Simulation summary

V-phase AlSc2Si2
functional: r2SCAN
magnetic moment per atom: 0.0 μ_B/atom

CaLaAlSi (Amm2)
functional: r2SCAN
magnetic moment per atom: 0.0 μ_B/atom

AlCaNaGeO5 (P2_1, #4)
functional: r2SCAN
magnetic moment per atom: 0.0 μ_B/atom

orthorhombic bismuth trifluoride
functional: r2SCAN
magnetic moment per atom: 0.0 μ_B/atom

rhombohedral antimony telluride
functional: r²SCAN+D4
magnetic moment per atom: 0.0 μ_B/atom

InTlP2 (R3m, #160)
functional: r2SCAN
magnetic moment per atom: 0.0 μ_B/atom

Zr4Mg3Si2 (Amm2, #38)
functional: r2SCAN
magnetic moment per atom: 0.0 μ_B/atom

VTi2O4 (Imma, #74)
functional: r2SCAN
magnetic moment per atom: 0.1 μ_B/atom

Mg3MnO4 (I4/mmm)
functional: r²SCAN+U
magnetic moment per atom: 0.0 μ_B/atom

FeAsO4 (C2221)
functional: r2SCAN
magnetic moment per atom: 0.0 μ_B/atom

NbKTe2 (P6_3/mmc, #194)
functional: r²SCANh
magnetic moment per atom: 0.0 μ_B/atom

Zn2Y3SrSi2Sb2 (R-3m, #166)
functional: r2SCAN
magnetic moment per atom: 0.0 μ_B/atom

In4As3Se (I-42m, #121)
functional: r²SCAN+rVV10
magnetic moment per atom: 0.0 μ_B/atom

NiSnO3 (nickel stannate) (R3c, #161)
functional: r²SCAN+U
magnetic moment per atom: 0.0 μ_B/atom

MoGa7Ag8Te4S12 (P1, #1)
functional: r2SCAN
magnetic moment per atom: 0.0 μ_B/atom

ZrCd2SiN4 (Pc, #7)
functional: r2SCAN
magnetic moment per atom: 0.0 μ_B/atom

Pa2C (P-3m1)
functional: r2SCAN
remark: the magnetic order is undecided
magnetic moment per atom: 0.4 μ_B/atom

Cs2Rb2Ge2Ta2Si2O15 (C2, #5)
functional: r2SCAN
magnetic moment per atom: 0.0 μ_B/atom

Zn3(AsO4)2 (zinc arsenate) (Cmce, #64)
functional: HSE06
magnetic moment per atom: 0.0 μ_B/atom

Fe2TeO6 (iron tellurate) (P4_2/mnm, #136)
functional: r²SCAN+rVV10
magnetic moment per atom: 0.0 μ_B/atom

CdNiTi2O7 (Cmcm)
functional: r2SCAN
magnetic moment per atom: 0.0 μ_B/atom

YNi3 (P-4m2)
functional: r2SCAN
magnetic moment per atom: 0.2 μ_B/atom
expt.: YNi3 (R-3m): saturation moment per atom = 0.03 μB (magnetic measurement)

NbTi17Ba5CsSb24 (Fmm2, #42)
functional: r²SCAN+rVV10
magnetic moment per atom: 0.0 μ_B/atom

AlKSi (P4/nmm, #129)
functional: r²SCAN+rVV10
magnetic moment per atom: 0.0 μ_B/atom

Sc2Se2S (Fddd, #70)
functional: r²SCAN+rVV10
magnetic moment per atom: 0.0 μ_B/atom

NaZnIn2P3O12 (C2/c, #15)
functional: r2SCAN
magnetic moment per atom: 0.0 μ_B/atom

Ni7CoNSe15 (Cm)
functional: r2SCAN
magnetic moment per atom: 0.0 μ_B/atom

InNbTe2 (P-6m2)
functional: r²SCAN+rVV10
magnetic moment per atom: 0.0 μ_B/atom

Zr3AsN3 (P63/mcm)
functional: r2SCAN
magnetic moment per atom: 0.0 μ_B/atom

CsMgAlTe3 (C2/c)
functional: r²SCAN+rVV10
magnetic moment per atom: 0.0 μ_B/atom

ordered ZrGe0.5Si0.5Se (P2_1/m, #11)
functional: r2SCAN
magnetic moment per atom: 0.0 μ_B/atom

Nb2Ta2Ge2C3 (P-3m1, #164)
functional: r2SCAN
magnetic moment per atom: 0.0 μ_B/atom